First-principles data

## freestanding (011)-oriented monoclinic ZrO₂ (P21/c) thin film with a thickness of 8 cation layers, clean surface
one-shot HSE06 on r2SCAN+rVV10 orbitals and geometries results
remark: not checked against measurements
surface energy (mean of both faces): 1.5 J/m²
energy relative to the bulk monoclinic (P21/c) phase: 439.8 meV per cation

## unsupported 6-cation-layer (100) slab cleaved from ferroelectric o-Hf₀.₅Zr₀.₅O₂ (Pca21), c as the polar axis, Hf and Zr alternating plane by plane, 1 O removed from each face of the 26 Å² slab cell with 2 Cl added for each one
PBEsol on r2SCAN+rVV10 geometries results
remark: not checked against measurements
surface energy (mean of both faces, relative to the crystal and free HCl and H2O at 0 K): 1.0 J/m²
energy relative to the bulk monoclinic (P21/c) phase and free HCl and H2O at 0 K: 324.1 meV per cation
energy of the crystal that it was cut from relative to the bulk monoclinic (P21/c) phase: 55.2 meV per cation
energy change from the bare film (per O replaced by 2 Cl, taking up HCl and giving off H2O, negative if favorable): -0.844 eV
vacuum level at the polarization's positive face minus that at its negative face: -0.28 eV

## unsupported 6-cation-layer (010) slab cleaved from ferroelectric o-HfO₂ (Pca21), polar axis along c, 2 HCl adsorbed on each surface per 26 Å² cell
r2SCAN+rVV10 results
remark: not checked against measurements
surface energy (mean of both faces, relative to the crystal and free HCl at 0 K): -0.2 J/m²
energy relative to the bulk monoclinic (P21/c) phase and free HCl at 0 K: -21.9 meV per cation
energy of the crystal that it was cut from relative to the bulk monoclinic (P21/c) phase: 44.8 meV per cation
energy change from the bare film (per HCl taken up, negative if favorable): -2.114 eV

## free-standing (101)-oriented anatase TiO₂ film (I41/amd, 6 cation layers thick), clean surface
LDA on r2SCAN+rVV10 geometries results
remark: not checked against measurements
surface energy (mean of both faces): 0.8 J/m²
magnitude of the difference between its faces' vacuum levels: 0.01 eV